First-principles data

clean (111) surface of copper, surface Cu atom (bonded to 9 Cu, and to N of the adsorbate; 0.2 Å above the adsorbate-free surface's top heavy atom) beside intact adsorbed SiH2(NEt2)2, adsorbed at a surface density of 0.67 × 10¹⁴ per cm² by r2SCAN ΔSCF on r2SCAN+rVV10 geometries (remark: its lab check passed, but had no case like this) → Cu 2p3/2 core-level binding energy (CLBE, Fermi-level reference, aligned to one measured peak) 932.56 eV, Cu 2p3/2 binding energy shift relative to the substrate peak -0.24 eV, Cu 2p3/2 initial-state shift vs. the substrate line -0.29 eV, final-state relaxation term in BE(Cu 2p3/2) − BE(substrate Cu 2p3/2) 0.05 eV
O vacancy defect near the interface of an amorphous SiO₂ film with a β-Ga₂O₃(-201) substrate, β-Ga₂O₃ side of interface 2, 3.8 Å deep, site bound to 3 Ga atoms by HSE06 (remark: one site in one model; a metastable level; this method missed its lab check; includes rebonding) → vertical level above valence band of β-Ga2O3 (charge +1 to 0) 3.73 eV, E_relax after vertical transition (+1 → 0) 1.42 eV, vertical level above valence band of β-Ga2O3 (charge 0 to +1) 0.99 eV, E_relax after vertical transition (0 → +1) 1.32 eV, mass-weighted displacement ΔQ between charge states +1 and 0 3.8 amu^½ Å
Cl at an interstitial site in amorphous In-Zn oxide (In:Zn = 1:2 at. ratio), average over sites by HISS + transition-state theory with r2SCAN prefactors (remark: a learned potential made the glass; not checked against measurements; a lower hop is often missed; one hop doesn't show how mobile it is) → log10 of the Cl hopping rate in s⁻¹ over the lowest barrier, charge state -1, at 100 °C -1.5, log10 of the Cl hopping rate in s⁻¹ over the lowest barrier, charge state -1, at 250 °C 2.5, log10 of the Cl hopping rate in s⁻¹ over the lowest barrier, charge state -1, at 400 °C 4.7
amorphous Si3N4 with 4.3 F and 4.3 NH per nm², F atom (bonded to Si of the surface) of reacted WF6 (split into F5W (on N) and F (on Si)), coverage 0.86 per nm² by HSE06 ΔSCF on r2SCAN+rVV10 geometries (remark: its lab check passed, but had no case like this; one small patch, and a learned potential made the glass; the surface is metastable, as it has a lower form; other products may be lower) → F 1s binding energy (referenced to the vacuum level of the adsorbate-free surface, calibrated to one measured line) 691.13 eV
HfC in Fm-3m, [111] tensile deformation with full transverse and shear relaxation by r²SCAN (remark: not checked against measurements; in r2SCAN an instability sets in before the peak) → engineering strain at the peak of the tensile stress–strain curve 35 %
a-Al₂O₃ with OH coverage of 7.2 nm⁻², O atom (in a molecule with no bond to the surface; bonded to C; one of 3 alike) of intact adsorbed tricarbonyl(1,3-cyclohexadiene)ruthenium, adsorbed at a surface density of 0.90 × 10¹⁴ per cm² by r2SCAN ΔSCF on r2SCAN+rVV10 geometries (remark: not checked against measurements; one small patch, and a learned potential made the glass; the surface is metastable, as it has a lower form) → core-level O 1s binding-energy shift (relative to O bonded to C in gaseous Ru(chd)(CO)3) -0.25 eV, initial-state part of the O 1s shift (relative to O bonded to C in gaseous Ru(chd)(CO)3) 0.58 eV, final-state (screening) part of the O 1s shift (relative to O bonded to C in gaseous Ru(chd)(CO)3) -0.83 eV
BiSbTe3 in P2/m, P on Bi's site, an ordered alloy by r2SCAN+rVV10 → Bader charge on P for defect charge state q = 0 -0.02 e
InAlP₂ in P-4m2, K incorporated on the Al sublattice (KAl) by HSE06 → minimum K–P interatomic distance in charge state -2 2.89 Å, K off-site displacement, q = -2 0.72 Å
Ru₂Si in Pnma, defect pair of interstitial N and a vacant Ru site (Nᵢ–Vac_{Ru}), vacancy on the 4c Ru site whose nearest neighbor is Si at 2.44 Å, in a hole beside the vacant site by RPBE + defect scattering theory (remark: not checked against measurements) → orientationally averaged specific residual resistivity (dilute limit) 67.6 μΩ cm per at.%
the reaction CH3CH2I* → C2H5* + I* on Rh(111) precovered with 1.9 (MeCp) per nm², 1.57 nm² cell by rev-vdW-DF2 (remark: not checked against measurements) → reaction energy relative to isolated adsorbed species, without coadsorbate interactions -1.29 eV
amorphous oxide with a metal composition of In:Ga:Zn = 2:1:2, In atom (bonded to 6 O; 3.04 Å from the defect) at interstitial H (charge -1; as a hydroxyl; nearest metals Zn at 2.4 Å, In at 2.5 Å, Zn at 2.7 Å, In at 2.9 Å and In at 3.0 Å) by LAK on r2SCAN geometries (remark: such values missed their lab check, which had only other elements; a learned potential made the glass; it may ionize in a larger cell; metals trap two of the electrons, and in HSE06 such forms are almost never as stable as charge +1) → indium-115 quadrupolar coupling C_Q -186 MHz
bixbyite In₂O₃ in Ia-3, defect pair of Ge incorporated on the In sublattice and Si incorporated on the In sublattice (GeIn–SiIn), charge +2, C1 symmetry, local vibrational mode: the 3rd highest of 5 found about its light atoms by HSE06 at r2SCAN's lattice (remark: its lab check passed, but had no case like this) → harmonic frequency 753 cm⁻¹
Ni(TMEDA)Cl₂* + AlCl₂* → Ni(TMEDA)Cl* + AlCl₃* on Al-terminated Ni₂Al₃(10-11), tmeda: tetramethylethylenediamine by rev-vdW-DF2 → breaking Ni-Cl bond distance at the TS 3.29 Å, Cl-Al bond length in the transition state (forming bond) 3.35 Å, imaginary frequency of the transition state (magnitude, rigid slab) 19 cm⁻¹, net Bader charge of the adsorbate at the transition state -3.70 e, E_ZPE(TS) − E_ZPE(IS) -0.01 eV
Co in P6₃/mmc, [0001] tensile deformation with full transverse and shear relaxation by RPBE (remark: past the first instability in PBEsol) → true tensile stress at 12.5% strain 26.6 GPa, true tensile stress at 15% strain 29.0 GPa, true tensile stress at 17.5% strain 30.7 GPa, true tensile stress at 20% strain 31.6 GPa, true tensile stress at 22.5% strain 32.2 GPa, true tensile stress at 25% strain 32.4 GPa
Ta₂AlC in P6₃/mmc, Be diffusion via vacancies, substitutional on the Al site, paired with V_Al by r²SCAN (remark: not checked against measurements) → vacancy–solute binding energy, positive for attraction -0.07 eV
RhAl in Pm-3m, Nb migration by the vacancy mechanism, on Rh's site, paired with a vacancy of Rh by PBEsol on r2SCAN geometries (remark: not checked against measurements; an upper bound; activation energies built on it missed their lab check) → activation energy for migration in three dimensions 3.56 eV, highest saddle-point energy for solute jumps, relative to the most stable solute–vacancy pair 2.65 eV
regular Hf atom (as a self-trapping site) near the interface of amorphous HfO2 on amorphous SiO2, d = 0.9 Å from interface 2 into a-HfO₂, local coordination 5 × O by r²SCAN (remark: one site in one model; shallow levels aren't counted) → stable charge q between the valence and conduction band edges of a-HfO₂ 0.00 e
PtAl₂ in Fm-3m, K diffusion via vacancies, substitutional on the Al site, paired with V_Al by PBEsol on r2SCAN geometries (remark: not checked against measurements; the host rearranges differently round the pair and the lone vacancy) → vacancy–solute binding energy, positive for attraction 1.61 eV
4H-SiC, defect pair of Sc incorporated on the Si sublattice and vanadium incorporated on the Si sublattice, 4H polytype, charge -1, spin 1/2, on the quasi-cubic site of Si and the quasi-cubic site of Si, about C1 symmetry, nucleus: Si with 4 C at 1.83 to 1.91 Å, 3.09 Å from the atom with the most spin by DD-PBE0 on HSE06 geometries (remark: the isotropic part lacks core polarization) → isotropic hyperfine interaction with the ²⁹Si nucleus -35.8 MHz, ²⁹Si anisotropic hyperfine parameter b (with A∥ = a + 2b) -1.71 MHz
gas-phase ligand exchange Sc(Me-amd)Cp2 + BH3 → ScHCp2 + BH2N(C(CH3)(NCH3))(CH3), Me-amd: N,N'-dimethylacetamidinate by PW6B95-D3(BJ)//ωB97X-D3(BJ) (remark: not checked against measurements) → 298 K reaction enthalpy 46.4 kJ mol⁻¹
ZnO in P63mc, wurtzite structure, in biaxial tension in (11-20), equal strains in the plane, free along its normal by r²SCAN → lowest phonon frequency at 13% biaxial strain (small-supercell wavevectors, translational modes excluded, negative if imaginary) 1.76 THz
gaseous RhF(OH), name: fluoro(hydroxo)rhodium by G0W0@ωB97X-D3(BJ)//ωB97X-D3(BJ) (remark: not checked against measurements) → binding energy of occupied level 1 counted down from the HOMO, degenerate levels counted once 10.1 eV, binding energy of occupied level 2 counted down from the HOMO, degenerate levels counted once 10.3 eV, binding energy of occupied level 3 counted down from the HOMO, degenerate levels counted once 10.8 eV, binding energy of occupied level 4 counted down from the HOMO, degenerate levels counted once 11.3 eV, binding energy of occupied level 5 counted down from the HOMO, degenerate levels counted once 11.8 eV, binding energy of occupied level 6 counted down from the HOMO, degenerate levels counted once 12.0 eV
elementary step N₂H₄* → NH₂NH* + H* on F-covered Ir(211) with 12.8 preadsorbed F atoms per nm², 1.09 nm² cell by rev-vdW-DF2 (remark: not checked against measurements; the layer rearranges into a higher form than its reference, and a lower one may exist) → reaction energy relative to isolated adsorbed species, without coadsorbate interactions 0.98 eV
h-BN, defect pair of C incorporated on the N sublattice and C incorporated on the N sublattice (CN–CN), at the measured lattice, charge -1, spin 1/2, about C2v symmetry, nucleus: C with 3 B at 1.48 to 1.50 Å, part of the defect and with the most spin, mean of 2 alike by DD-PBE0 on HSE06 geometries → carbon-13 contact hyperfine coupling 14.4 MHz, ¹³C anisotropic hyperfine parameter b (A∥ = a + 2b) 30.2 MHz, Voronoi spin population of the atom 0.334 electrons